formula, symmetry, case, functional, result
Mg2TaPt3, P4/mmm, -, HSE06, density of states N(E) averaged over approximately E_F ± 0.2 eV 0.330 states/eV per atom
TaMo3CN, Imm2, -, PBEsol, density of states N(E) averaged over approximately E_F ± 0.2 eV 0.404 states/eV per atom
MnCoNi2, I4/mmm, "(100) surface, 3.5 Å film", PBEsol, density of states N(E) averaged over approximately E_F ± 0.2 eV 1.243 states/eV per atom; spin polarisation in the vicinity of the Fermi level -66.84 %; largest on-site spin moment 3.808 μ_B
Co2AsTe2, P6_3/mmc, "freestanding sheet, 1 layer", rVV10, density of states N(E) averaged over approximately E_F ± 0.2 eV 0.613 states/eV per atom